Calculated properties

* bare Mo(110), reaction Si(nBu)(OH)3 → C4H11O3Si* + H* (by O-H scission; Si(nBu)(OH)3 = butyltrihydroxysilane), 1.12 nm² cell: r2SCAN+rVV10 d_TS(O–H) of the bond cleaved in the reaction 1.16 angstrom, lower bound on the magnitude of the imaginary vibrational frequency at the transition state 1077 cm-1, ΔZPE‡ relative to the separated reactants -0.17 eV